Within r²SCAN, a Zn atom (bonded to 5 O; 3.96 Å from the defect) at interstitial H (charge +1; as a hydroxyl; nearest metals In at 2.5 Å, Zn at 2.5 Å, Zn at 2.5 Å, Zn at 2.7 Å and In at 2.8 Å) in amorphous In-Ga-Zn oxide (In:Ga:Zn = 1:1:4) (remark: not checked against measurements; a learned potential made the glass; includes a lasting rearrangement of the glass; without the cell's charged background, about 0.2 eV higher per unit of positive charge; with the core hole its sign may differ) is found to have an initial-state contribution to the Zn 1s binding energy shift from the average over Zn atoms in the defect-free film of -0.39 eV and a ΔEB(Zn 1s, initial state) with respect to the same site in the defect-free cell of -0.06 eV.
Within r²SCAN, a Zn atom (bonded to 5 O; 3.29 Å from the defect) at interstitial H (charge -1; as H on metal; nearest metals Zn at 1.6 Å, In at 2.0 Å, Zn at 2.3 Å, Zn at 2.8 Å and In at 3.3 Å) in indium zinc oxide (amorphous, 1 In per 2 Zn) (remark: not checked against measurements; a learned potential made the glass; usually not the lowest form at this charge; without the cell's charged background, about 0.2 eV higher per unit of positive charge; with the core hole its sign may differ) is found to have an initial-state contribution to the Zn 1s binding energy shift from the average over Zn atoms in the defect-free film of -0.67 eV and a ΔEB(Zn 1s, initial state) with respect to the same site in the defect-free cell of 0.04 eV.
Within r²SCAN, a Zn atom (bonded to 4 O; 3.42 Å from the defect) at interstitial H (charge -1; as H on metal; nearest metals In at 1.8 Å, Zn at 2.3 Å, In at 2.8 Å, Zn at 3.0 Å and Zn at 3.1 Å) in amorphous In-Ga-Zn oxide (In:Ga:Zn = 4:2:3) (remark: not checked against measurements; a learned potential made the glass; usually not the lowest form at this charge; without the cell's charged background, about 0.2 eV higher per unit of positive charge; with the core hole its sign may differ) is found to have an initial-state contribution to the Zn 1s binding energy shift from the average over Zn atoms in the defect-free film of -0.22 eV and a ΔEB(Zn 1s, initial state) with respect to the same site in the defect-free cell of -0.04 eV.
A Zn atom (bonded to 4 O; 3.74 Å from the defect) at interstitial H (charge -1; as a hydroxyl; nearest metals Ga at 2.4 Å, Zn at 2.6 Å, In at 2.8 Å, Zn at 3.3 Å and Zn at 3.4 Å) in low-density a-InGaZnO4 model with ρ = 4.75 g·cm⁻³ was studied in r²SCAN (remark: not checked against measurements; a learned potential made the glass; metals trap two of the electrons, and in HSE06 such forms are almost never as stable as charge +1; includes a lasting rearrangement of the glass; without the cell's charged background, about 0.2 eV higher per unit of positive charge; with the core hole its sign may differ), where its initial-state contribution to the Zn 1s binding energy shift from the average over Zn atoms in the defect-free film equals -0.13 eV and its ΔEB(Zn 1s, initial state) with respect to the same site in the defect-free cell equals -0.24 eV.
Within r²SCAN, a Zn atom (bonded to 4 O; 3.15 Å from the defect) at interstitial H (charge +1; as a hydroxyl; nearest metals Zn at 2.4 Å, In at 2.5 Å, Ga at 2.5 Å, Ga at 2.5 Å and Zn at 2.6 Å) in a-In–Ga–Zn–O with cation ratio In:Ga:Zn = 2:1:2 (remark: not checked against measurements; a learned potential made the glass; without the cell's charged background, about 0.2 eV higher per unit of positive charge; with the core hole its sign may differ) is found to have an initial-state contribution to the Zn 1s binding energy shift from the average over Zn atoms in the defect-free film of 0.60 eV and a ΔEB(Zn 1s, initial state) with respect to the same site in the defect-free cell of 0.19 eV.
Within r²SCAN, a Zn atom (bonded to 4 O; 3.97 Å from the defect) (the lower in shift of 2 such) at an O vacancy holding one H (charge -1; as H on metal; the missing O was bonded to 2 Ga and 1 Zn; nearest metals Ga at 1.6 Å, Ga at 1.7 Å, Zn at 2.1 Å, Zn at 2.6 Å and Zn at 3.5 Å) in gallium zinc oxide (amorphous, 1 Ga per 2 Zn) (remark: not checked against measurements; a learned potential made the glass; metals trap two of the electrons, and in HSE06 such forms are almost never as stable as charge +1; without the cell's charged background, about 0.2 eV higher per unit of positive charge; with the core hole its sign may differ) is found to have an initial-state contribution to the Zn 1s binding energy shift from the average over Zn atoms in the defect-free film of -0.21 eV and a ΔEB(Zn 1s, initial state) with respect to the same site in the defect-free cell of -0.03 eV.
Within r²SCAN, a Zn atom (neighbours O at 1.88, 1.96 and 2.02 Å; H at 1.66 Å; nearest metal Zn at 2.84 Å; 1.66 Å from the defect) at an O vacancy holding one H (charge -1; as H on metal; the missing O was bonded to 1 Ga and 3 Zn; nearest metals Zn at 1.4 Å, Zn at 1.9 Å, Zn at 2.0 Å, Ga at 2.3 Å and Zn at 3.3 Å) in gallium zinc oxide (amorphous, 1 Ga per 5 Zn) (remark: not checked against measurements; a learned potential made the glass; it may ionize in a larger cell; metals trap two of the electrons, and in HSE06 such forms are almost never as stable as charge +1; without the cell's charged background, about 0.2 eV higher per unit of positive charge; with the core hole its sign may differ) is found to have an initial-state contribution to the Zn 1s binding energy shift from the average over Zn atoms in the defect-free film of 0.27 eV and a ΔEB(Zn 1s, initial state) with respect to the same site in the defect-free cell of 0.87 eV.
A Zn atom (bonded to 4 O; 3.95 Å from the defect) at an O vacancy holding one H (charge +1; as H on metal; the missing O was bonded to 1 In, 1 Ga and 2 Zn; nearest metals Zn at 2.0 Å, Zn at 2.0 Å, In at 2.5 Å, Ga at 2.9 Å and Ga at 3.2 Å) in amorphous In-Ga-Zn oxide (In:Ga:Zn = 3:1:2) was studied in r²SCAN (remark: not checked against measurements; a learned potential made the glass; without the cell's charged background, about 0.2 eV higher per unit of positive charge; with the core hole its sign may differ), where its initial-state contribution to the Zn 1s binding energy shift from the average over Zn atoms in the defect-free film equals 0.18 eV and its ΔEB(Zn 1s, initial state) with respect to the same site in the defect-free cell equals 0.03 eV.
A Zn atom (bonded to 4 O; 3.84 Å from the defect) at an O vacancy (charge 0; the missing O was bonded to 4 In; nearest metals In at 1.8 Å, In at 2.2 Å, In at 2.3 Å, In at 2.5 Å and In at 3.7 Å) in a-In–Ga–Zn–O with cation ratio In:Ga:Zn = 5:1:3 was studied in r²SCAN (remark: not checked against measurements; a learned potential made the glass; with the core hole its sign may differ), where its initial-state contribution to the Zn 1s binding energy shift from the average over Zn atoms in the defect-free film equals 0.51 eV and its ΔEB(Zn 1s, initial state) with respect to the same site in the defect-free cell equals 0.10 eV.
A Zn atom (bonded to 4 O; 2.86 Å from the defect) at an O vacancy holding one H (charge -1; as H on metal; the missing O was bonded to 1 In and 3 Zn; nearest metals Zn at 1.9 Å, Zn at 2.0 Å, Zn at 2.1 Å, In at 2.1 Å and Zn at 3.0 Å) in amorphous In-Zn oxide (In:Zn = 1:3) was studied in r²SCAN (remark: not checked against measurements; a learned potential made the glass; it may ionize in a larger cell; metals trap two of the electrons, and in HSE06 such forms are almost never as stable as charge +1; without the cell's charged background, about 0.2 eV higher per unit of positive charge; with the core hole its sign may differ), where its initial-state contribution to the Zn 1s binding energy shift from the average over Zn atoms in the defect-free film equals 0.43 eV and its ΔEB(Zn 1s, initial state) with respect to the same site in the defect-free cell equals 0.12 eV.
Within r²SCAN, a Zn atom (bonded to 4 O; to 5 O without the defect; 1.91 Å from the defect) at an O vacancy (charge 0; the missing O was bonded to 1 In and 3 Zn; nearest metals Zn at 1.4 Å, Zn at 1.8 Å, Zn at 1.9 Å, In at 2.3 Å and Zn at 3.0 Å) in indium zinc oxide (amorphous, 1 In per 1 Zn) (remark: not checked against measurements; a learned potential made the glass; with the core hole its sign may differ) is found to have an initial-state contribution to the Zn 1s binding energy shift from the average over Zn atoms in the defect-free film of 0.17 eV and a ΔEB(Zn 1s, initial state) with respect to the same site in the defect-free cell of 0.82 eV.
Within r²SCAN, a Zn atom (with a share of the trapped electrons; neighbours O at 1.95 and 2.00 Å; nearest metal Zn at 2.42 Å; 1.94 Å from the defect) at an O vacancy holding one H (charge -1; as H on metal; the missing O was bonded to 4 Zn; nearest metals Zn at 1.8 Å, Zn at 1.9 Å, Zn at 2.2 Å, Zn at 2.8 Å and Zn at 3.4 Å) in amorphous In-Zn oxide (In:Zn = 1:5) (remark: not checked against measurements; a learned potential made the glass; it may ionize in a larger cell; metals trap two of the electrons, and in HSE06 such forms are almost never as stable as charge +1; without the cell's charged background, about 0.2 eV higher per unit of positive charge; with the core hole its sign may differ) is found to have an initial-state contribution to the Zn 1s binding energy shift from the average over Zn atoms in the defect-free film of 1.31 eV and a ΔEB(Zn 1s, initial state) with respect to the same site in the defect-free cell of 1.16 eV.
A Zn atom (bonded to 4 O; 3.92 Å from the defect) at an O vacancy holding one H (charge +1; as H on metal; the missing O was bonded to 1 In, 1 Ga and 1 Zn; nearest metals Ga at 1.6 Å, In at 2.1 Å, Zn at 2.4 Å, Zn at 3.2 Å and Zn at 3.3 Å) in a-In–Ga–Zn–O with cation ratio In:Ga:Zn = 1:1:2 was studied in r²SCAN (remark: not checked against measurements; a learned potential made the glass; without the cell's charged background, about 0.2 eV higher per unit of positive charge; with the core hole its sign may differ), where its initial-state contribution to the Zn 1s binding energy shift from the average over Zn atoms in the defect-free film equals 0.02 eV and its ΔEB(Zn 1s, initial state) with respect to the same site in the defect-free cell equals 0.06 eV.
Within r²SCAN, a Zn atom (bonded to 4 O; to 5 O without the defect; 2.59 Å from the defect) at an O vacancy holding one H (charge +1; as H on metal; the missing O was bonded to 2 In and 2 Zn; nearest metals Zn at 2.2 Å, In at 2.2 Å, Zn at 2.6 Å, Zn at 2.6 Å and In at 2.7 Å) in a-In–Ga–Zn–O with cation ratio In:Ga:Zn = 5:1:6 (remark: not checked against measurements; a learned potential made the glass; without the cell's charged background, about 0.2 eV higher per unit of positive charge; with the core hole its sign may differ) is found to have an initial-state contribution to the Zn 1s binding energy shift from the average over Zn atoms in the defect-free film of 0.56 eV and a ΔEB(Zn 1s, initial state) with respect to the same site in the defect-free cell of 0.46 eV.
Within r²SCAN, a Zn atom (bonded to 4 O; 3.90 Å from the defect) at an O vacancy holding one H (charge +1; as H on metal; the missing O was bonded to 2 Ga and 2 Zn; nearest metals Ga at 1.8 Å, Ga at 2.3 Å, Zn at 2.3 Å, Zn at 2.5 Å and Zn at 3.2 Å) in a-In–Ga–Zn–O with cation ratio In:Ga:Zn = 1:3:6 (remark: not checked against measurements; a learned potential made the glass; without the cell's charged background, about 0.2 eV higher per unit of positive charge; with the core hole its sign may differ) is found to have an initial-state contribution to the Zn 1s binding energy shift from the average over Zn atoms in the defect-free film of 0.36 eV and a ΔEB(Zn 1s, initial state) with respect to the same site in the defect-free cell of 0.27 eV.
A Zn atom (bonded to 4 O; 3.45 Å from the defect) at interstitial H (charge -1; as a hydroxyl; nearest metals Zn at 2.5 Å, In at 2.7 Å, Ga at 2.8 Å, In at 2.8 Å and In at 3.0 Å) in a-In–Ga–Zn–O with cation ratio In:Ga:Zn = 1:3:2 was studied in r²SCAN (remark: not checked against measurements; a learned potential made the glass; metals trap two of the electrons, and in HSE06 such forms are almost never as stable as charge +1; includes a lasting rearrangement of the glass; without the cell's charged background, about 0.2 eV higher per unit of positive charge; with the core hole its sign may differ), where its initial-state contribution to the Zn 1s binding energy shift from the average over Zn atoms in the defect-free film equals 0.23 eV and its ΔEB(Zn 1s, initial state) with respect to the same site in the defect-free cell equals 0.28 eV.